Simulation summary

formula & symmetry & method & net spin moment [Bohr magnetons per atom] \\
\hline
Cu$_{2}$ZnSnTeSe$_{3}$ & Cm, No. 8 & r2SCAN meta-GGA & 0.0 \\